DFT results

crystal & system & method & average length of the bonds undergoing the stretching vibration [Å] & k∥ (Cartesian, interatomic, along the bond) [eV/Å²] \\
\hline
α-cristobalite SiO₂(101) surface with 4.9 single silanol groups per nm² & band of the O-H stretch of OH bonded to Hf and Si (one mode per cell) at the reacting site before the step Hf-O-H* + GaMe3 → Hf-O-GaMe2* + CH4 (earlier: HfCl4 binds at O-H and loses Cl as HCl, then H2O replaces the grafted group's Cl with OH, releasing HCl (three times)), 1.6 nm² cell & r²SCAN+rVV10 & 0.969 & 46.2 \\